Within PBE, ordered Cd0.2Hg0.8Se [I-4m2] is found to have a mass density of 7.100 g/cm3, a mean nearest-neighbour (NN) spacing of 2.707 angstrom, an a of 4.432 angstrom, a c of 31.19 angstrom and an avg. NN distance at the Hg site (4 neighbors) of 2.714 angstrom.
WZrSnTe6 [P3m1] was studied in rev-vdW-DF2, where its mass density equals 7.387 g/cm3, its mean nearest-neighbour (NN) spacing equals 2.874 angstrom, its a equals 3.877 angstrom, its c equals 20.02 angstrom and its avg. NN distance at the Te site (3 neighbors) equals 2.875 angstrom.
Within PBE+D3(BJ), MnO2 [Pnnm] (remark: not the ground state) is found to have a mass density of 5.143 g/cm3, a mean nearest-neighbour (NN) spacing of 1.889 angstrom, an a of 4.337 angstrom, a b-axis lattice constant of 4.514 angstrom, a c of 2.868 angstrom and a minimum pair distance r_min around Mn sites of 1.889 angstrom. When MnO2 (phase not stated) is measured, the density is 5.03 g/cm³ (given as specific gravity).
Within r2SCAN, AgPO3 [Fd-3m] is found to have a mass density of 6.416 g/cm3, a mean nearest-neighbour (NN) spacing of 1.853 angstrom, an a of 9.180 angstrom and an avg. NN distance at the P site (6 neighbors) of 1.729 angstrom.
Hg4Se3S [P-43m] (-2.4% biaxial strain in the (001) plane) was studied in PBEsol, where its mass density equals 8.018 g/cm3, its mean nearest-neighbour (NN) spacing equals 2.591 angstrom, its distance from sulfur to the closest atom in its first coordination shell equals 2.557 angstrom, its maximum first-shell bond length around sulfur equals 2.557 angstrom and its strain component in the direction normal to (001) equals 3.578 %.
AgCo [P2/m] was studied in PBEsol, where its mass density equals 10.13 g/cm3, its mean nearest-neighbour (NN) spacing equals 2.593 angstrom, its a equals 4.717 angstrom, its b-axis lattice constant equals 2.659 angstrom, its c equals 8.882 angstrom and its ∠(a, c) of the conventional cell equals 101.0 °.
Within r2SCAN, AlBNAs [R3m] is found to have a mass density of 4.072 g/cm3, a mean nearest-neighbour (NN) spacing of 1.886 angstrom, an a of 2.989 angstrom, a c of 40.07 angstrom and an average distance from the As site to the atoms in its nearest-neighbour shell of 1.990 angstrom.
Within PBE, AlCo [P2_13] is found to have a mass density of 5.893 g/cm3, a mean nearest-neighbour (NN) spacing of 2.383 angstrom, an a of 4.592 angstrom and an avg. NN distance at the Al site (13 neighbors) of 2.637 angstrom. When AlCo (B2, Pm-3m) is measured, the density is 6.14 g/cm³ (from lattice parameters).